Calculated properties

Q: What does HSE06 hybrid DFT give for Y2HfO5 (Cmcm)?
A: The atomic volume is 15.4 Å³ per atom.

Q: What does r2SCAN meta-GGA give for rhombohedral Ca2Rh3In (R-3m)?
A: The ΔHf is -0.52 eV atom⁻¹.

Q: What does HSE06 hybrid DFT give for rhombohedral SrSn3S4 (R-3m)?
A: The calculated smallest direct band-gap energy Eg,dir is 0.61 eV and the calculated Eg (with SOC) is 0.56 eV.

Q: What does r²SCAN+U give for 6H-Ba3Fe2TeO9?
A: The K0 is 128 GPa.

Q: What does TASK give for K2SnO3 (Pnma)?
A: The TASK-calculated energy separation between the lowest direct gap and the fundamental gap is 0.00 eV.

Task: estimate the r²SCAN, from the Fermi surface result for Nb2FeCo3 (P63/mmc).
Answer: mean plasma frequency 1.92 eV

Q: What does r²SCAN+rVV10 give for NiAs-type MgS (P63/mmc)?
A: The magnetic moment is 0.00 μB/atom.

Q: What does r²SCAN+rVV10 give for rhombohedral Y3InO6 (R-3)?
A: The ΔHf is -3.41 eV atom⁻¹.

Task: estimate the r²SCAN+rVV10 result for the orthorhombic K2GeAs2 (1 0 0) surface (Ibam).
Answer: surface energy σ 0.37 J/m2

Q: What does PBEsol+DMFT at 600 K with no U on the anions, paramagnetic, at long wavelengths give for spinel CdFe2O4 (Fd-3m)?
A: The long-wavelength refractive index from DMFT is 2.054.
Experimentally, it has a refractive index of 2.39 (at 589 nm).

Q: What does HSE06 hybrid DFT give for Mg2AlAsN4 (Pmn21) (temperature: 300)?
A: The lattice thermal conductivity along the most conductive direction at 300 K from the Boltzmann transport equation with HSE06 is 77.71 W/m·K, the Tr(κL)/3 of the isotope-pure crystal at 300 K from the phonon Boltzmann equation with HSE06 is 69.30 W/m·K, the fractional four-phonon scattering rate Γ4/Γ_tot of heat-carrying phonons at 300 K from the HSE06 Boltzmann transport equation (BTE) is 1.9 %, the κ-weighted median phonon MFP (HSE06, BTE, 300 K) is 220.7 nm, the a-axis lattice thermal conductivity at 300 K (BTE, HSE06) is 77.71 W/m·K and the lattice contribution to the thermal conductivity along b at 300 K (Boltzmann transport, HSE06 hybrid functional) is 50.56 W/m·K.

Task: estimate the r2SCAN meta-GGA result for orthorhombic Lu2ZrO5 (Cmcm).
Answer: clamped-ion permittivity ε∞ computed with the r2SCAN functional 3.70

Task: estimate the r2SCAN meta-GGA result for Y2Ni2Al (Immm).
Answer: percentage of the positive CTE contribution offset by negative-Grüneisen modes at 300 K (r2SCAN) 0.00 % and r2SCAN full-QHA average linear CTE at 300 K 13.4 10⁻⁶/K

Q: What does r2SCAN meta-GGA give for the triclinic Mn4Al11 (0 1 1) surface?
A: The surface energy σ is 1.47 J/m2.

Task: estimate the r2SCAN meta-GGA result for orthorhombic CuPtO2 (Pmna).
Answer: atomic volume 11.8 Å³ per atom

Q: What does r²SCAN+U with independent particles and r²SCAN+U's gap, where absorption reaches 1 per μm give for murdochite-type Ni6MnO8 (remark: by direct transitions alone, 0.39 eV above the indirect gap)?
A: The photon energy at which the absorption coefficient reaches 1 μm⁻¹ is 2.75 eV.

Q: What does r²SCAN+rVV10 give for the (001) surface of orthorhombic PdSe2 (Pbca)?
A: The surface energy σ is 0.24 J/m2.

Task: estimate the r2SCAN meta-GGA result for the orthorhombic NbPd2 (1 1 0) surface (Immm).
Answer: surface energy σ 1.96 J/m2

Task: estimate the r2SCAN meta-GGA result for cubic MgNi3B (Pm-3m).
Answer: atomic volume 11.2 Å³ per atom

Task: estimate the HSE06 with spin-orbit coupling result for trigonal SbTe (P-3m1).
Answer: signed inversion gap at the HSE06 level (positive if normal, negative if inverted) -0.40 eV, HSE06 band gap including spin–orbit coupling 0.00 eV and topologically nontrivial band gap calculated with HSE06 0.00 eV

Q: What does DFT (PBEsol) give for tetragonal CoPt4 (I4/mmm)?
A: The mean spin polarisation of the phonon-limited current is 38 %, the largest phonon-limited transport spin polarisation along any direction is 64 %, the unsigned mean current spin polarisation with phonon scattering alone is 38 % and the smallest principal value of the phonon-limited resistivity tensor at 300 K is 10.45 uOhm cm.

Task: estimate the r2SCAN meta-GGA result for monoclinic La4Pd5Cu2 (P2/m).
Answer: shear elastic modulus 24 GPa and elastic modulus 66 GPa

Q: What does r²SCANh give for In2Sn3S7 (P21/m)?
A: The magnetic moment is 0.00 μB/atom.

Task: estimate the r²SCAN+D4 result for Nb2C (P-3m1).
Answer: atomic volume 14.1 Å³ per atom